Computed values

F-terminated Si(110) (one F per surface Si atom), etch step (*Si)(*SiF)SiF2 + HCl(g) → (*Si)SiClF2 + *SiHF (HCl breaking the Si-Si chain bond; once the site has reacted with 1 F2), cell area 1.25 nm² by transition-state theory on HSE06-D3(BJ)//r²SCAN+rVV10 (remark: r2SCAN+rVV10 missed its lab check on barriers) -> log10 of the rate of crossing the barrier in s⁻¹ (from the gas at 1 Torr, per free site, 25 °C) -23.2, log10 of the rate of crossing the barrier in s⁻¹ (from the gas at 1 Torr, per free site, 250 °C) -12.1, log10 of the rate of crossing the barrier in s⁻¹ (from the gas at 1 Torr, per free site, 600 °C) -6.1, log10 of the rate constant of crossing the barrier in s⁻¹ (from the adsorbed state, 25 °C) -17.1, log10 of the rate constant of crossing the barrier in s⁻¹ (from the adsorbed state, 250 °C) -4.8
H-terminated Ge(111) (one H per surface Ge atom), etch step (*Ge)2GeF2 + H2O(g) → (*Ge)GeF2(OH) + *GeH (H2O breaking the Ge-Ge back bond; once the site has reacted with 1 HF), cell area 1.25 nm² by transition-state theory on rev-vdW-DF2//r²SCAN+rVV10 (remark: r2SCAN+rVV10 missed its lab check on barriers) -> log10 of the rate of crossing the barrier in s⁻¹ (from the gas at 1 Torr, per free site, 25 °C) -15.5, log10 of the rate of crossing the barrier in s⁻¹ (from the gas at 1 Torr, per free site, 250 °C) -7.9, log10 of the rate of crossing the barrier in s⁻¹ (from the gas at 1 Torr, per free site, 600 °C) -3.7, log10 of the rate constant of crossing the barrier in s⁻¹ (from the adsorbed state, 25 °C) -9.9, log10 of the rate constant of crossing the barrier in s⁻¹ (from the adsorbed state, 250 °C) -0.8
α-cristobalite SiO2(101) slab terminated by 4.9 single Si–OH groups per nm² of surface, etch step (*O)3SiF + H2O(g) → (*O)2SiF(OH) + *OH (H2O breaking the Si-O back bond; biaxially strained by -2%), cell area 1.57 nm² by transition-state theory on rev-vdW-DF2//r²SCAN+rVV10 (remark: r2SCAN+rVV10 missed its lab check on barriers; a higher saddle may lie on the way) -> log10 of the rate of crossing the barrier in s⁻¹ (from the gas at 1 Torr, per free site, 25 °C) -15.5, log10 of the rate of crossing the barrier in s⁻¹ (from the gas at 1 Torr, per free site, 250 °C) -8.1, log10 of the rate of crossing the barrier in s⁻¹ (from the gas at 1 Torr, per free site, 600 °C) -4.0, log10 of the rate constant of crossing the barrier in s⁻¹ (from the adsorbed state, 25 °C) -15.4, log10 of the rate constant of crossing the barrier in s⁻¹ (from the adsorbed state, 250 °C) -3.8, log10 of the rate constant of crossing the barrier in s⁻¹ (from the adsorbed state, 600 °C) 2.4
NH2/NH-terminated β-Si3N4(10-10) (4.5 NH2/nm², 4.5 NH/nm²), etch step (*N)SiF3 + H2O(g) → *NH + SiF3(OH)(g) (H2O breaking the last Si-N back bond; once the site has reacted with 2 HF; the site also has a dative bond to *NH2), cell area 1.32 nm² by transition-state theory on HSE06-D3(BJ)//r²SCAN+rVV10 (remark: r2SCAN+rVV10 missed its lab check on barriers; a higher saddle may lie on the way) -> log10 of the rate of crossing the barrier in s⁻¹ (from the gas at 1 Torr, per free site, 25 °C) -3.1, log10 of the rate of crossing the barrier in s⁻¹ (from the gas at 1 Torr, per free site, 250 °C) -1.1, log10 of the rate of crossing the barrier in s⁻¹ (from the gas at 1 Torr, per free site, 600 °C) 0.0, log10 of the rate constant of crossing the barrier in s⁻¹ (from the adsorbed state, 25 °C) -2.5, log10 of the rate constant of crossing the barrier in s⁻¹ (from the adsorbed state, 250 °C) 3.6, log10 of the rate constant of crossing the barrier in s⁻¹ (from the adsorbed state, 600 °C) 6.7